Computed values

LiBa$_4$Bi$_3$O$_{12}$ (Im$\bar{3}$m), +2% uniaxial strain along [111]
functional: MACE-MPA-0 (machine-learned potential)
strain-induced change in total energy: 2.333 meV per atom
σ (uniaxial, tension positive): 2.308 GPa

Nb$_4$InGaC$_2$ (P$\bar{6}$m2), -0.8% biaxial strain in the (0001) plane
functional: PET-MAD-S 1.6 (machine-learned potential)
strain-induced change in total energy: 1.600 meV per atom
mean in-plane stress (negative in compression): -2.149 GPa